Simulation summary

The (11-20) surface of MgCN2 in R-3m (4.9 Å film) was studied in DFT-r2SCAN, where its surface energy σ equals 0.85 J/m^2.
A (110) slab of monoclinic HfCs₂Cl₄Br₂ in C2/m (film 12.7 angstroms in thickness) was studied in DFT (LDA) (remark: doubtful: it includes the strain energy of another functional's geometry), where its surface energy σ equals 0.14 J/m^2.